crystal & space group & case & method & remark & result \\
\hline
Ru(chd) adsorbed on Al-terminated RuAl(100) precovered with 9.3 Al per nm² & - & 1.07 nm² cell, chd: 1,3-cyclohexadiene & rev-vdW-DF2 & this method missed its lab check on clean surfaces & formation energy, ΔE_form, using solid Ru, CH4 gas and H2 gas as references 4.06 eV; ΔΔE_ads vs. clean surface (positive = weaker binding) -1.36 eV \\
gaseous InMe(iPr) & - & name: isopropyl(methyl)indium & B2GP-PLYP-D3(BJ)//ωB97X-D3(BJ) & not checked against measurements & IE_v 6.56 eV; adiabatic ionization potential 5.65 eV; vertical electron affinity EA_v 0.88 eV; adiabatic EA 1.26 eV; VDE of the anion 1.46 eV \\
anatase TiO2 & I41/amd & F on O's site next to Mg on Ti's site, charge -1 & r2SCAN & - & O Bader charge (mean of 2 atoms, 2.0 Å from defect centre) -1.17 e; Ti Bader charge (mean of 2 atoms, 2.4 Å from defect centre) 2.31 e; O Bader charge (mean of 2 atoms, 2.4 Å from defect centre) -1.18 e; atoms-in-molecules (AIM) charge of one oxygen atom 3.1 Å from the defect's center -1.18 e; O Bader charge (mean of 4 atoms, 3.2 Å from defect centre) -1.17 e; atoms-in-molecules (AIM) charge of one oxygen atom 3.9 Å from the defect's center -1.17 e \\
InGaZnO4 (amorphous) & - & Zn atom (bonded to 4 O; 3.57 Å from the defect) at an O vacancy holding one H (charge -1; as H on metal; the missing O was bonded to 1 In, 1 Ga and 1 Zn; nearest metals In at 1.5 Å, Ga at 1.6 Å, Ga at 2.6 Å, Ga at 3.5 Å and Ga at 3.6 Å) & r2SCAN & not checked against measurements; a learned potential made the glass; the structure isn't a minimum in HSE06; metals trap two of the electrons, and in HSE06 such forms are almost never as stable as charge +1; without the cell's charged background, about 0.2 eV higher per unit of positive charge; with the core hole its sign may differ & Zn 1s binding energy shift without final-state effects, relative to the Zn average in the defect-free film -0.12 eV; defect-induced initial-state shift in the Zn 1s binding energy of the same atom -0.12 eV \\